Computed values

an isolated Cu adatom on free-standing graphene containing a Stone-Wales defect was studied in r2SCAN+rVV10 (remark: this method missed its lab check), where its binding energy (at its deepest site, against the free atom, positive if bound) equals 0.97 eV, its energy relative to the free atom (at the transition state for passing through) equals 3.34 eV, its energy relative to bulk Cu (at its deepest site) equals 3.16 eV, its energy relative to bulk Cu (at the transition state for passing through) equals 7.48 eV, its energy relative to an adatom on the pristine sheet (at its deepest site) equals -0.35 eV and its energy relative to an adatom on the pristine sheet (at the transition state for passing through) equals 3.97 eV.
Cr_Al at the (110) APB in AlNi (Pm$\bar{3}$m, #221) (1/2[1$\bar{1}$1] shift, after a sideways translation away from the ideal geometry) was studied in RPBE on r2SCAN geometries (remark: not checked against measurements), where its segregation energy (on the site nearest the fault plane, negative if bound) equals -0.077 eV.
Within PBEsol + non-self-consistent spin-orbit coupling on rescaled r2SCAN geometries, a free-standing 0.85 nm thick (110) film of IrAl (Pm-3m) (4 atomic layers) is found to have a density of states at the Fermi level of 0.402 states/(eV atom).
the gas-phase dissociative ionization e⁻ + BH2(NHtBu) → BH(NHtBu) + H⁺ + 2 e⁻ was studied in B2GP-PLYP-D3(BJ)//ωB97X-D3(BJ) (remark: not checked against measurements), where its thermochemical threshold energy at 0 K equals 17.99 eV.
The reaction SiH2Cl2(g) → SiH2Cl* + Cl* (dissociative adsorption) at the two atoms of one dimer (bare Ge and bare Ge) on otherwise Cl-saturated Ge(001)(2×1) (surface cell area 2.56 nm²) was studied in rev-vdW-DF2//r2SCAN+rVV10 (remark: not checked against measurements), where its adsorption energy before reaction (negative if bound) equals -0.67 eV and its reaction energy (from the separated reactants to the product) equals -1.06 eV.
Within TASK on r2SCAN geometries, the (10$\bar{1}$0) IDB* in BeO (P6$_{3}$mc, #186) (ε$_{zz}$ = +3% (z ∥ plane normal), enthalpy at the corresponding fixed σ$_{zz}$, repeat distance 31 Å) (remark: not checked against measurements) is found to have a calculated band gap narrowing of 0.031 eV, a valence band edge relative to the perfect crystal's of 0.026 eV and a conduction band edge relative to the perfect crystal's of -0.005 eV.
Within r2SCAN+rVV10 on rescaled rev-vdW-DF2 geometries, subsurface interstitial H under the Ir(111) surface (1.7 H atoms/nm², most stable site up to 2.15 Å deep) (remark: the same calculation in rev-vdW-DF2 missed its lab check on pure metals) is found to have an absorption energy (H taken from gaseous ½ H2, negative if exothermic) of 1.14 eV and an energy relative to H on the surface of 1.71 eV.
The point defect $\mathrm{Al_{Sn}}$ in rutile SnO$_{2}$ (charge 0, spin 1/2, about C2v symmetry, nucleus: Sn with 6 O at 2.06 to 2.09 Å, 4.86 Å from the atom with the most spin, mean of 4 alike) was studied in r2SCAN on HSE06 geometries (remark: the isotropic part lacks core polarization), where its isotropic ¹¹⁹Sn hyperfine coupling a equals 17.3 MHz and its axial ¹¹⁹Sn hyperfine coupling b (A∥ = a + 2b) equals -0.43 MHz.
aqueous SiH3-F (before any attack on the bond shown by the dash) was studied in B3LYP-D4/C-PCM, where its Si-F distance (bond to the leaving group) equals 1.632 Å.
Within r2SCAN+rVV10//rev-vdW-DF2, the reaction Co(Me-amd)2(g) → Co(s) + 2 CH3NCNCH3(g) + C2H4(g) + H2(g) (Me-amd: N,N'-dimethylacetamidinate) (remark: this method missed its lab check, putting depositions too far uphill) is found to have an electronic reaction energy of 2.77 eV, a reaction free energy with each gas at 1 bar (200 °C) of 0.32 eV, a reaction free energy with each gas at 1 bar (300 °C) of -0.12 eV and a reaction free energy with each gas at 1 bar (400 °C) of -0.56 eV.
Within r2SCAN+rVV10, the band of the O-H stretch of hydrogen-bonded OH bonded to Si (the higher in wavenumber of 2 such; one mode per cell) at the reacting site after the step Hf-O-H* + SiCl4 → Hf-O-SiCl3* + HCl (earlier: HfCl4 binds at O-H and loses Cl as HCl, then H2O replaces the grafted group's Cl with OH, releasing HCl (three times)) on SiO$_{2}$(101) (α-cristobalite, 4.9 single silanols/nm²) (1.6 nm² supercell) (remark: such values missed their lab check in r2SCAN+rVV10; the product may have lower forms; rough for a hydrogen-bonded group) is found to have an anharmonic wavenumber (Morse estimate) of 3236 cm-1.
Within optB88-vdW//rev-vdW-DF2, the reaction Sc(MeCp)2* → Sc(cyclo[C(CH2)CHCHCHCH])(MeCp)* + H* on Sc/Si-terminated ScSi(010) (axes c < a < b) (remark: the same calculation in rev-vdW-DF2 missed its lab check; the barrier may be too low, as DFT didn't follow the whole path) is found to have an activation barrier from the adsorbed reactant of 1.13 eV.
The point defect $\mathrm{Hf_{Si}}$ in alpha-Si$_{3}$N$_{4}$ (6c site, 4-fold coordinated by nitrogen, average site–N distance 1.74 Å) was studied in HSE06 (remark: a further charge may be stable; the carriers may be the host's own; a charge may not be stable), where its lowest stable charge equals -4 e.
Within RPBE on r2SCAN+rVV10 geometries, single Rh atom on S-deficient freestanding monolayer 1T-TiS$_{2}$, one S atom removed from the top surface (remark: the same calculation in r2SCAN+rVV10 missed its lab check) is found to have a binding energy (at its deepest site, against the free atom, positive if bound) of 4.27 eV, an energy relative to the free atom (at the transition state for passing through) of -2.72 eV, an energy relative to an adatom on the pristine sheet (at its deepest site) of -0.17 eV and an energy relative to an adatom on the pristine sheet (at the transition state for passing through) of 1.37 eV.
gaseous Ge(dmamp)⁻ (triplet, rearranged, anion of: (1-dimethylamino-2-methyl-2-propoxo)germanium) was studied in ωB97X-D3(BJ), where its Hirshfeld charge on the Ge atom equals -0.50 e and its Hirshfeld spin population on the Ge atom equals 1.75.
A Si atom (in Cl5Si2; bonded to 2 Cl and Si, and to O of the surface) of reacted Si2Cl6 (split into Cl5Si2 (on Hf and O) and Cl (on Hf)) on hydroxylated monoclinic HfO$_{2}$ ($\bar{1}$11) facet with 2.3 terminal OH and 2.3 μ-OH groups per nm² (surface concentration Γ = 0.76 nm⁻²) was studied in PBEsol ΔSCF on r2SCAN+rVV10 geometries (remark: not checked against measurements; other products may be lower), where its core-level Si 2p3/2 binding-energy shift (relative to Si bonded to 3 Cl and Si in gaseous Si2Cl6) equals -2.04 eV.
one Zn atom on free-standing monolayer 1T-HfS2 with two S vacancies, one in each face and as close as they can be (where it lands, in a periodic sheet of 46 atoms) was studied in r2SCAN+rVV10 (remark: the spin state depends on the k-mesh), where its highest filled level relative to the vacuum (on the atom's side) equals -4.94 eV and its lowest empty level relative to the vacuum (on the atom's side) equals -4.82 eV.
Within r2SCAN, an O atom (bonded to 2 Ga and 1 Zn; 3.67 Å from the defect) at an O vacancy (charge +2; the missing O was bonded to 4 Ga; nearest metals Ga at 1.9 Å, Ga at 2.1 Å, Ga at 2.2 Å, Ga at 2.4 Å and Ga at 3.6 Å) in amorphous Ga-Zn oxide (Ga:Zn = 5:1) (remark: not checked against measurements; a learned potential made the glass; without the cell's charged background, about 0.2 eV higher per unit of positive charge; with the core hole its sign may differ) is found to have an initial-state O 1s binding-energy shift (relative to its element's mean in the defect-free film) of 0.49 eV and an initial-state O 1s binding-energy shift (relative to the same atom without the defect) of 0.10 eV.
An O atom (in C5H9O2; bonded to C, and to Si of the surface; accepting an H bond from O) of reacted acetylacetone (enol) (turned into C5H9O2 (with H from the slab, on Si)) on H:Si$_{0.5}$Ge$_{0.5}$(100)-(2×1) with both atoms of every dimer singly H-terminated (surface concentration Γ = 0.82 nm⁻²) was studied in r2SCAN ΔSCF on r2SCAN+rVV10 geometries (remark: one random arrangement of the alloy; other products may be lower), where its core-level O 1s binding energy (from the vacuum level of the adsorbate-free surface, calibrated to one measured line) equals 536.32 eV.
Mo(CO)6 adsorbed on a full inhibitor layer of isopropanol (bound by iPrOH + OH* → C3H7O* + H2O; 3.6 per nm²) on amorphous Al2O3 with 7.2 OH per nm² (1.11 nm² cell) was studied in ωB97M-V//r2SCAN+rVV10 (remark: not checked against measurements; one patch of a glass that a learned potential made; the slab has a lower form), where its molecular adsorption energy (negative if bound) equals -0.58 eV.
the aqueous conversion of [WO2(HPO4)(OH)(H2O)2]⁻ (distorted octahedral, singlet, ligand bound by 1 phosphoryl O, protonated at phosphoryl O) to [WO2(HPO4)(OH)]⁻ (trigonal bipyramidal, singlet, ligand bound by 2 phosphoryl O, protonated at phosphoryl O) (balanced by liquid water; ligand, in any protonation state: phosphate) was studied in LC-ωPBE-D3(BJ)/SMD//B3LYP-D4 with no outer waters (remark: not checked against measurements), where its standard Gibbs energy change at 25 °C equals -10.3 kJ/mol.
Within r2SCAN, a Ga atom (bonded to 5 O; 2.55 Å from the defect) at interstitial H (charge -1; as a hydroxyl; nearest metals Ga at 2.6 Å, Ga at 2.6 Å, Ga at 2.7 Å, Ga at 2.8 Å and Ga at 2.8 Å) in amorphous oxide of In and Ga in the atomic ratio 1:5 (remark: such values missed their lab check; a learned potential made the glass; metals trap two of the electrons, and in HSE06 such forms are almost never as stable as charge +1; includes a lasting rearrangement of the glass) is found to have a quadrupole coupling C_Q of ⁷¹Ga of 11.3 MHz and a field-gradient asymmetry η of 0.81.
solid Sn(C8H14NS2)2(Me)2 (C8H14NS2 has SMILES CN(C(=S)[S-])C1CCCCC1) (crystalline molecular solid, Pnma symmetry, primitive-cell Z = 4) was studied in rev-vdW-DF2 (remark: this method missed its lab check on differences between like compounds; this functional's sublimation energies depend on the pseudopotentials), where its static sublimation energy (no vibrations) equals 190.9 kJ/mol, its sublimation enthalpy at 298 K (estimated as the static energy minus 2RT) equals 186.0 kJ/mol, its energy to separate the crystal into unrelaxed molecules equals 198.6 kJ/mol and its energy change of a free molecule on relaxing from its shape in the crystal equals -7.6 kJ/mol.
tetragonal P42/nmc Hf$_{0.5}$Zr$_{0.5}$O$_{2}$ co-doped with La on 6.25% of cation sites and F on 3.12% of anion sites (zero stress, one Hf$_{15}$Zr$_{15}$La$_{2}$O$_{62}$F$_{2}$ special quasirandom structure (SQS)) was studied in r2SCAN+rVV10, where its effective coordination number of O equals 3.3, its mean bond length of O equals 2.154 Å, its effective coordination number of F equals 2.6 and its mean bond length of F equals 2.219 Å.